- TiSiC2 (No. 156), Bi atom occupying a Ti lattice site (site 3 of 3), 1 in 9: LDA (remark: doubtful: it includes the strain energy of another functional's geometry) substitution energy E_sub 4.08 eV
- Al3P2As (P3m1), Ge substituting for Al (next to 4 P), 1 in 12: SevenNet-l3i5 (machine-learned potential) substitution energy E_sub 1.36 eV
- IrPtNi2Si4 (No. 6), Al atom occupying a Ni lattice site (site 2 of 2), 1 in 8: r²SCAN substitution energy E_sub 1.61 eV
- ordered Ge0.875Sn0.125 (No. 156), P atom occupying a Ge lattice site (site 6 of 7), 1 in 28: r²SCAN (remark: doubtful: it includes the strain energy of another functional's geometry) substitution energy E_sub 0.54 eV
- NbMoS2Se2 (No. 156), Sb atom occupying a Mo lattice site, 1 in 4: SCAN (remark: doubtful: it includes the strain energy of another functional's geometry) substitution energy E_sub 4.29 eV
- InGaSSe (No. 156), As atom occupying a S lattice site (next to 3 In), 1 in 8: revPBE+D3(BJ) (remark: doubtful: it includes the strain energy of another functional's geometry) substitution energy E_sub 2.23 eV
- monoclinic caesium hydrogen sulphate, P atom occupying an O lattice site (site 3 of 4), 1 in 16: GGA-PBE substitution energy E_sub 4.92 eV
- CaZn2Sb2 (No. 164), Bi atom occupying a Ca lattice site, 1 in 6: PET-OMAD-S (machine-learned potential) substitution energy E_sub 2.76 eV
- Mg3NH3 (No. 221), Cu atom occupying a Mg lattice site, 1 in 12: SevenNet-l3i5 (machine-learned potential) substitution energy E_sub 2.17 eV
- eta2-AlCu, In atom occupying an Al lattice site (next to 5 Al and 6 Cu), 1 in 15: GGA-PBE substitution energy E_sub 0.65 eV
- WSiO4 (I-4m2), Al substituting for W, 1 in 4: GGA-PBEsol (remark: doubtful: it includes the strain energy of another functional's geometry) substitution energy E_sub -5.09 eV
- Mg2AsCl (No. 156), S atom occupying an As lattice site, under -1.2% of biaxial strain in the (0001) plane (on the ordered crystal's own axes), 1 in 9: PET-MAD-S 1.6 (machine-learned potential) substitution energy E_sub -1.20 eV
- Sn2Ge3 (Cm), In substituting for Ge (site 6 of 6), 1 in 18: LDA (remark: doubtful: it includes the strain energy of another functional's geometry) substitution energy E_sub 0.40 eV
- ordered In0.5Ga0.5N (No. 115), Ge atom occupying a Ga lattice site, under -2% of biaxial strain in the (001) plane, 1 in 8: GGA-PBE (remark: doubtful) substitution energy E_sub 0.94 eV
- TlAlPAs (No. 160), Cd atom occupying a Tl lattice site (next to 1 As and 3 P), 1 in 8: MACE-MPA-0 (machine-learned potential) substitution energy E_sub -0.37 eV
- CsCl-type rubidium iodide (No. 221), Te atom occupying an I lattice site, 1 in 16: GGA-PBE substitution energy E_sub 2.56 eV
- NaLiTaNbO6 (No. 146), K atom occupying a Na lattice site, 1 in 4: GGA-PBEsol (remark: doubtful: it includes the strain energy of another functional's geometry) substitution energy E_sub 0.33 eV
- MnNiTi2O6 (No. 146), Cu atom occupying a Ni lattice site, 1 in 4: GGA-PBE substitution energy E_sub 0.35 eV
- Ru4GeSi3 (R3), Sb substituting for Si, 1 in 12: GGA-PBE (remark: doubtful: it includes the strain energy of another functional's geometry) substitution energy E_sub 1.99 eV
- Mg2GeHfO6 (No. 146), Bi atom occupying a Hf lattice site, 1 in 4: optB86b-vdW (remark: doubtful: it includes the strain energy of another functional's geometry) substitution energy E_sub 8.13 eV
- ordered Sn0.25Ge0.75 (No. 42), As atom occupying a Sn lattice site, 1 in 8: PET-OMAD-S (machine-learned potential) substitution energy E_sub 0.25 eV
- ordered Ge0.375Si0.625 (No. 160), Al atom occupying a Ge lattice site (site 2 of 3), 1 in 12: r²SCAN substitution energy E_sub 0.76 eV
- ordered Sn0.125Ge0.625Si0.25 (No. 156), Ga atom occupying a Sn lattice site, 1 in 4: AM05 (remark: doubtful: it includes the strain energy of another functional's geometry) substitution energy E_sub -0.24 eV
- BaScGeH (No. 187), La atom occupying a Ba lattice site, 1 in 8: r²SCAN substitution energy E_sub 0.02 eV